Relaxed structures from a DFT study of these cases:
- the reaction Ga* + F* + CF3COOH(g) → Ga(CF3COO)* + HF(g) at a top Ga atom (originally bonded to 3 F and 2 O) on fluorinated β-Ga2O3(010), with 11.6 F per nm²
- the reaction Ga(CF3COO)* + 2 F* → Ga vacancy + GaF2(CF3COO)(g) at a top Ga atom (originally bonded to 3 F and 2 O) on fluorinated β-Ga2O3(010), with 11.6 F per nm²
- the reaction Ga* + 3 F* → Ga vacancy + GaF3(g) at a top Ga atom (originally bonded to 3 F and 2 O) on fluorinated β-Ga2O3(010), with 11.6 F per nm²
- the reaction Ga* + 3 F* + CF3COOH(g) → Ga vacancy + GaF2(CF3COO)(g) + HF(g) at a top Ga atom (originally bonded to 3 F and 2 O) on fluorinated β-Ga2O3(010), with 11.6 F per nm²
- the vacancy left by removing a top Ga atom (originally bonded to 3 F and 2 O) and 3 F on fluorinated β-Ga2O3(010), with 11.6 F per nm²
- a top Ga atom (originally bonded to 3 F and 2 O) carrying 1 CF3COO (the surface has 1 F fewer) on fluorinated β-Ga2O3(010), with 11.6 F per nm²

They can include metastable forms and reference structures, such as a clean host or a free molecule. Learned potentials proposed many of the starting structures, and made any amorphous part.

A slab (2 C, 34 F, 48 Ga and 58 O atoms), relaxed in r2SCAN+rVV10 with the first 48 atoms held:
142
Lattice="11.595 0 0 -2.9132 11.8541 0 0 0 30" pbc="T T F"
F 0.421 1.846 6.002
F 6.207 1.847 6.006
F 2.45 10.017 6.001
F 8.243 10.016 6
F 1.438 5.93 6.186
F 7.235 5.929 6.186
F 4.337 5.929 6.371
F 10.134 5.93 6.371
Ga 0.072 5.023 7.224
Ga 5.868 5.022 7.224
Ga 2.802 6.839 7.224
Ga 8.6 6.838 7.224
F 1.545 0.019 7.572
F 7.342 0.02 7.572
Ga 1.18 1.976 7.566
Ga 6.975 1.976 7.567
O 1.456 3.825 7.609
F 4.438 3.794 7.647
O 7.253 3.825 7.608
F 10.237 3.793 7.646
O 1.418 8.035 7.608
O 7.216 8.034 7.609
F -1.565 8.067 7.646
F 4.232 8.066 7.645
Ga 1.692 9.885 7.566
Ga 7.489 9.884 7.566
F 1.327 11.842 7.574
F 7.126 11.844 7.573
O 0.003 5.939 8.832
O 2.871 5.923 8.832
O 5.801 5.938 8.832
O 8.669 5.922 8.832
O 2.711 2.022 8.922
O 8.508 2.022 8.923
Ga 2.882 4.02 8.894
Ga 8.68 4.019 8.893
Ga -0.009 7.841 8.893
Ga 5.79 7.84 8.894
O 0.161 9.838 8.921
O 5.959 9.839 8.92
Ga 4.268 1.071 9.055
Ga 10.066 1.071 9.054
O 0.104 1.823 9.086
O 5.9 1.823 9.087
O 2.77 10.037 9.085
O 8.567 10.038 9.085
Ga -1.396 10.79 9.053
Ga 4.402 10.79 9.053
Ga -0.034 4.849 10.318
Ga 5.768 4.846 10.316
Ga 2.906 7.012 10.324
Ga 8.71 7.013 10.321
O 4.16 3.971 10.368
O 9.957 3.971 10.372
O -1.282 7.9 10.375
O 4.511 7.892 10.376
O 1.54 3.849 10.465
O 7.337 3.846 10.468
O 1.341 8.023 10.474
O 7.132 8.008 10.468
O 4.265 0.074 10.61
O 10.065 0.054 10.585
Ga 1.348 1.852 10.557
Ga 7.135 1.852 10.562
Ga 1.534 10.017 10.571
Ga 7.33 9.998 10.56
O -1.394 11.795 10.587
O 4.413 11.795 10.586
O 0.07 5.887 11.848
Ga 2.985 4.073 11.873
Ga 8.784 4.074 11.887
O 5.864 5.868 11.857
O 2.816 5.99 11.869
O 8.61 5.99 11.861
Ga -0.104 7.8 11.893
Ga 5.684 7.779 11.891
O 2.793 2.083 11.985
O 8.594 2.082 11.975
O 0.09 9.784 11.997
O 5.882 9.764 11.988
Ga 10.16 1.076 12.126
O 0.167 1.963 12.067
O 5.971 1.952 12.079
O 2.692 9.931 12.1
O 8.501 9.88 12.078
Ga -1.492 10.768 12.125
Ga 4.315 10.778 12.131
Ga 4.365 1.07 12.188
O 4.235 4.105 13.359
O 10.032 4.119 13.358
Ga 5.874 4.848 13.38
Ga 0.055 4.887 13.381
Ga 2.816 6.998 13.406
Ga 8.62 6.991 13.4
O -1.34 7.734 13.373
O 4.457 7.725 13.379
Ga 1.432 1.903 13.541
O 1.61 3.932 13.492
O 7.436 3.914 13.51
O 7.06 7.936 13.542
O 1.269 7.95 13.543
O 1.451 0.004 13.608
O 7.291 0.004 13.617
Ga 7.254 1.903 13.555
Ga 7.227 9.942 13.563
Ga 1.44 9.99 13.603
O 7.222 11.843 13.615
O 4.333 0.047 13.734
O 2.813 2.129 14.84
O 8.683 2.108 14.836
F -0.113 2.152 14.792
F 5.735 2.177 14.762
Ga 3.102 3.945 14.812
O 0 9.748 14.847
F 3 9.693 14.796
F 8.784 9.714 14.81
Ga 8.962 3.95 14.875
F 0.118 5.936 14.882
F 2.819 5.877 14.897
F 5.883 5.901 14.882
F 8.587 5.909 14.882
Ga -0.258 7.904 14.886
Ga 5.545 7.89 14.887
O 5.807 9.738 14.854
Ga 10.066 0.909 15.223
Ga 4.436 10.947 15.233
Ga -1.386 10.951 15.22
Ga 4.263 0.998 15.386
F 11.584 0.011 16.071
F 3 11.821 16.09
F -0.1 11.845 16.279
F 5.832 11.851 16.266
O 3.847 4.105 16.545
F 9.698 4.091 16.451
F -0.992 7.742 16.459
F 4.824 7.703 16.465
O 4.46 1.979 17.075
C 4.267 3.183 17.306
C 4.544 3.656 18.757
F 5.051 4.882 18.766
F 5.378 2.832 19.377
F 3.375 3.664 19.414

A slab (2 C, 34 F, 48 Ga and 58 O atoms), relaxed in r2SCAN+rVV10 with the first 48 atoms held:
142
Lattice="11.595 0 0 -2.9132 11.8541 0 0 0 30" pbc="T T F"
F 0.421 1.846 6.002
F 6.207 1.847 6.006
F 2.45 10.017 6.001
F 8.243 10.016 6
F 1.438 5.93 6.186
F 7.235 5.929 6.186
F 4.337 5.929 6.371
F 10.134 5.93 6.371
Ga 0.072 5.023 7.224
Ga 5.868 5.022 7.224
Ga 2.802 6.839 7.224
Ga 8.6 6.838 7.224
F 1.545 0.019 7.572
F 7.342 0.02 7.572
Ga 1.18 1.976 7.566
Ga 6.975 1.976 7.567
O 1.456 3.825 7.609
F 4.438 3.794 7.647
O 7.253 3.825 7.608
F 10.237 3.793 7.646
O 1.418 8.035 7.608
O 7.216 8.034 7.609
F -1.565 8.067 7.646
F 4.232 8.066 7.645
Ga 1.692 9.885 7.566
Ga 7.489 9.884 7.566
F 1.327 11.842 7.574
F 7.126 11.844 7.573
O 0.003 5.939 8.832
O 2.871 5.923 8.832
O 5.801 5.938 8.832
O 8.669 5.922 8.832
O 2.711 2.022 8.922
O 8.508 2.022 8.923
Ga 2.882 4.02 8.894
Ga 8.68 4.019 8.893
Ga -0.009 7.841 8.893
Ga 5.79 7.84 8.894
O 0.161 9.838 8.921
O 5.959 9.839 8.92
Ga 4.268 1.071 9.055
Ga 10.066 1.071 9.054
O 0.104 1.823 9.086
O 5.9 1.823 9.087
O 2.77 10.037 9.085
O 8.567 10.038 9.085
Ga -1.396 10.79 9.053
Ga 4.402 10.79 9.053
Ga -0.039 4.848 10.32
Ga 5.761 4.846 10.32
Ga 2.909 7.014 10.32
Ga 8.71 7.012 10.32
O 4.155 3.968 10.376
O 9.954 3.963 10.372
O -1.283 7.898 10.372
O 4.515 7.894 10.375
O 7.327 3.835 10.475
O 1.539 3.853 10.464
O 1.344 8.026 10.475
O 7.132 8.008 10.464
O 4.262 0.073 10.605
O 10.064 0.053 10.578
Ga 7.134 1.844 10.571
Ga 1.347 1.863 10.553
Ga 1.538 10.016 10.571
Ga 7.326 9.997 10.553
O -1.392 11.807 10.577
O 4.409 11.786 10.604
O 0.065 5.889 11.847
O 8.606 5.973 11.848
Ga 2.978 4.085 11.891
Ga 8.777 4.059 11.89
O 5.853 5.861 11.866
O 2.819 6 11.867
Ga -0.107 7.802 11.89
Ga 5.692 7.776 11.889
O 2.787 2.085 11.991
O 8.585 2.071 11.986
O 0.087 9.789 11.987
O 5.885 9.774 11.991
Ga 10.161 1.077 12.112
O 5.982 1.911 12.108
O 0.158 1.982 12.057
O 2.69 9.949 12.108
O 8.514 9.879 12.058
Ga -1.488 10.783 12.112
Ga 4.355 1.073 12.171
Ga 4.317 10.787 12.171
O 4.224 4.09 13.369
O 10.016 4.126 13.362
Ga 5.857 4.836 13.391
Ga 0.047 4.889 13.383
Ga 2.815 7.024 13.392
Ga 8.625 6.972 13.385
O -1.344 7.733 13.364
O 4.449 7.77 13.367
Ga 1.421 1.933 13.53
O 7.41 3.891 13.534
O 1.61 3.951 13.488
O 7.063 7.91 13.492
O 1.263 7.969 13.536
Ga 7.25 9.929 13.532
O 1.443 0.021 13.591
Ga 7.248 1.876 13.594
Ga 1.427 9.985 13.597
O 7.231 11.84 13.592
O 4.294 0.044 13.718
O 4.379 11.817 13.716
F 5.723 2.035 14.833
O 8.685 2.104 14.845
F -0.104 2.187 14.784
F 8.776 9.675 14.784
O -0.013 9.756 14.842
F 2.952 9.824 14.836
O 2.76 2.183 14.868
Ga 3.116 4.012 14.874
Ga 8.944 3.951 14.883
F 0.099 5.948 14.878
F 2.787 5.941 14.882
F 5.884 5.919 14.882
F 8.572 5.909 14.878
Ga -0.268 7.909 14.883
Ga 5.557 7.85 14.871
O 5.908 9.68 14.868
Ga 10.111 0.934 15.19
Ga -1.437 10.927 15.189
Ga 4.086 1.014 15.301
Ga 4.583 10.851 15.301
F 0 0.005 16.035
F 2.66 0.02 16.258
F 6.023 11.835 16.258
F 3.957 4.074 16.405
F 9.701 4.098 16.447
F 4.71 7.782 16.399
F -1.019 7.763 16.45
O 4.932 0.779 16.971
O 3.726 11.151 16.952
C 5.811 0.062 17.489
C 5.903 0.104 19.038
F 7.132 0.484 19.39
F 2.76 10.735 19.518
F 5.022 0.949 19.55

A slab (2 C, 34 F, 48 Ga and 58 O atoms), relaxed in r2SCAN+rVV10 with the first 48 atoms held:
142
Lattice="11.595 0 0 -2.9132 11.8541 0 0 0 30" pbc="T T F"
F 0.421 1.846 6.002
F 6.207 1.847 6.006
F 2.45 10.017 6.001
F 8.243 10.016 6
F 1.438 5.93 6.186
F 7.235 5.929 6.186
F 4.337 5.929 6.371
F 10.134 5.93 6.371
Ga 0.072 5.023 7.224
Ga 5.868 5.022 7.224
Ga 2.802 6.839 7.224
Ga 8.6 6.838 7.224
F 1.545 0.019 7.572
F 7.342 0.02 7.572
Ga 1.18 1.976 7.566
Ga 6.975 1.976 7.567
O 1.456 3.825 7.609
F 4.438 3.794 7.647
O 7.253 3.825 7.608
F 10.237 3.793 7.646
O 1.418 8.035 7.608
O 7.216 8.034 7.609
F -1.565 8.067 7.646
F 4.232 8.066 7.645
Ga 1.692 9.885 7.566
Ga 7.489 9.884 7.566
F 1.327 11.842 7.574
F 7.126 11.844 7.573
O 0.003 5.939 8.832
O 2.871 5.923 8.832
O 5.801 5.938 8.832
O 8.669 5.922 8.832
O 2.711 2.022 8.922
O 8.508 2.022 8.923
Ga 2.882 4.02 8.894
Ga 8.68 4.019 8.893
Ga -0.009 7.841 8.893
Ga 5.79 7.84 8.894
O 0.161 9.838 8.921
O 5.959 9.839 8.92
Ga 4.268 1.071 9.055
Ga 10.066 1.071 9.054
O 0.104 1.823 9.086
O 5.9 1.823 9.087
O 2.77 10.037 9.085
O 8.567 10.038 9.085
Ga -1.396 10.79 9.053
Ga 4.402 10.79 9.053
Ga 5.759 4.846 10.32
Ga -0.033 4.857 10.33
Ga 2.906 7.004 10.33
Ga 8.709 7.014 10.319
O 4.153 3.965 10.377
O 9.958 3.977 10.375
O -1.28 7.896 10.377
O 4.512 7.884 10.375
O 1.536 3.846 10.477
O 7.337 3.854 10.465
O 1.337 8.015 10.477
O 7.132 8.007 10.464
O 4.266 0.068 10.596
O 10.06 0.054 10.579
Ga 1.343 1.852 10.564
Ga 7.142 1.863 10.556
Ga 1.531 10.008 10.563
Ga 7.329 9.997 10.556
O -1.392 11.792 10.595
O 4.409 11.806 10.578
Ga 2.98 4.067 11.898
Ga 8.784 4.091 11.89
O 0.069 5.879 11.875
O 5.852 5.857 11.865
O 2.805 5.983 11.875
O 8.618 6.004 11.866
Ga -0.107 7.794 11.897
Ga 5.686 7.77 11.891
O 2.784 2.071 11.996
O 8.594 2.094 11.969
O 0.09 9.789 11.996
O 5.876 9.766 11.969
Ga 4.366 1.087 12.143
Ga 10.158 1.079 12.115
O 0.177 1.939 12.081
O 5.971 1.97 12.079
O 2.698 9.92 12.08
O 8.499 9.89 12.079
Ga -1.491 10.774 12.143
Ga 4.312 10.781 12.115
O 4.215 4.076 13.378
O 10.024 4.122 13.365
Ga 5.843 4.845 13.399
Ga 0.063 4.865 13.411
Ga 2.812 6.995 13.412
Ga 8.627 7.016 13.4
O 4.446 7.738 13.366
O -1.34 7.785 13.381
Ga 7.268 1.915 13.534
O 1.61 3.892 13.541
O 7.42 3.926 13.51
O 7.049 7.935 13.51
O 1.266 7.968 13.544
Ga 7.201 9.945 13.534
O 7.288 0.014 13.592
Ga 1.43 1.877 13.578
Ga 1.445 9.984 13.577
O 7.185 11.846 13.593
O 4.361 0.04 13.672
O -1.485 11.821 13.672
F -0.119 2.149 14.784
O 8.652 2.131 14.835
F 5.734 2.219 14.825
F 8.734 9.639 14.826
F 2.996 9.715 14.781
O 5.819 9.729 14.836
O 2.838 2.042 14.88
Ga 3.11 3.916 14.883
Ga 8.939 3.976 14.878
F 2.784 5.894 14.879
F 5.885 5.928 14.879
F 8.587 5.933 14.88
F 0.09 5.964 14.878
Ga -0.231 7.945 14.884
Ga 5.532 7.884 14.878
O 0.038 9.82 14.878
Ga 10.008 0.926 15.203
Ga 4.466 10.938 15.204
Ga 4.376 1.003 15.262
Ga -1.503 10.854 15.26
F 6.011 0.02 16.034
F 8.469 11.845 16.033
F 8.697 0.003 16.256
F 3.877 4.038 16.445
F 9.702 4.099 16.441
F 4.769 7.758 16.441
F -0.983 7.824 16.452
O 3.835 0.607 17.031
O -0.966 11.216 17.042
C -0.014 11.828 17.567
C 0.047 11.804 19.117
F 1.143 11.138 19.489
F 3.034 1.197 19.576
F -1.018 11.21 19.632

A molecule (2 C, 5 F, 1 Ga and 2 O atoms), relaxed in r2SCAN+rVV10:
10
pbc="F F F"
Ga -0.919 -1.093 -1.49
F 0.078 -1.867 -2.658
F -2.636 -1.188 -1.51
O -0.232 0.675 -0.905
C 0.086 0.11 0.18
C 0.783 0.933 1.275
F 0.855 0.252 2.411
F 2.02 1.231 0.866
F 0.114 2.065 1.486
O -0.15 -1.118 0.345
